First-principles data

Crystal & Symmetry & System & Theory & Remark & Surface energy [J/m²] \\
\hline
Ba6Ca4V6O25(0001) surface & P-3 & - & DFT-r2SCAN & - & 0.6 \\
Ca6HfO8(100) surface & Fm-3m & - & DFT-r2SCAN & - & 0.8 \\
Ti4Ru3(13-41) surface & R-3 & - & DFT-r2SCAN & - & 2.8 \\
CaY2Se4(112) surface & I-42d & - & r²SCAN+rVV10 & - & 0.8 \\
TmZrGa4 & I-4m2 & (001) surface & DFT-r2SCAN & - & 0.9 \\
CoOs3Si4(110) surface & Im-3m & - & DFT-r2SCAN & - & 1.4 \\
antiperovskite Ca3PbO(210) surface & - & - & DFT-r2SCAN & - & 1.0 \\
K2Sc8S9(0001) surface & P6_3/mmc & - & r²SCAN+rVV10 & - & 0.3 \\
LuNi4Sn(211) surface & F-43m & treated as non-magnetic & DFT-r2SCAN & - & 1.8 \\
Zn8Sc3Ti10Ta3O40 & Pm & (20-1) surface & DFT-r2SCAN & - & 0.9 \\
SrMgSi2O6(13-1) surface & C2/c & - & DFT-r2SCAN & - & 1.1 \\
SnGe2S6(110) surface & Fdd2 & - & r²SCAN+rVV10 & - & 0.5 \\
ordered WSe0.5S1.5(001) surface & Pnma & - & DFT-r2SCAN & - & 0.0 \\
ZnBeS2(100) surface & F-43m & - & DFT-r2SCAN & - & 0.9 \\
Cs6PdI4(01-12) surface & R-3c & - & r²SCAN+rVV10 & - & 0.2 \\
RaB6(211) surface & Pm-3m & - & r²SCAN+rVV10 & - & 2.3 \\
SrGeN2(301) surface & I-42d & - & DFT-r2SCAN & may be polar & 1.5 \\
Nb7Mo4ReO32(01-1) surface & P1 & - & DFT-r2SCAN & perhaps lowered by a distortion & 0.7 \\
Hf12O23 & P1 & (2-21) surface & DFT-r2SCAN & may be polar & 1.4 \\
Hf2TiNbC4(111) surface & P2/m & - & DFT-r2SCAN & - & 1.7 \\
Y3Si4 & Cmcm & (010) surface & r²SCAN+rVV10 & - & 0.7 \\
KV3Te3 & P-1 & (012) surface & r²SCAN+rVV10 & - & 0.3 \\
Cu2BeSnSe4(110) surface & I-4 & - & DFT-r2SCAN & may be polar & 0.5 \\
Sr2Pa2O7 & Fd-3m & (331) surface & DFT-r2SCAN & may be polar & 1.2 \\